Fe4Co7Pt3 in P4mm, Mo substituting for Fe (site 3 of 4), 25% Mo
functional: HISS
remark: doubtful: it relaxed to a cell whose proportions differ from the given one's by over 8%
DOS within ~0.4 eV of EF: 0.298 states/eV per atom
spin polarization near the Fermi level: -16.70 %
total magnetic moment per cell: 25.65 Bohr magnetons
maximum atom-resolved spin moment: 3.457 Bohr magnetons

Ta₈Zn, slab cut parallel to the (110) plane, ~14 Å thick, outermost Ta replaced by Zr
functional: HSE06
vacuum work function: 4.53 eV